At the level of a mean-field microkinetic model on RPBE//rev-vdW-DF2 (worse than guessing on published processes), thermal ALD, film: Al3Ti, starting surface: Al3Ti(110), Al-terminated, pulse sequence: TiBr4, Al(CH3)3 (doses: 10 Pa for 2 s then 100 Pa for 10 s, with 5 s purges) (remark: this model missed its lab check; saturation is unsure, as dense layers rebuild the surface; no growth of Al3Ti, with solid TiC favoured; that may be false, as this functional puts deposition too far uphill; not yet steady) shows a net areal density of Ti atoms added per cycle at 200 °C of -0.096 atoms/nm².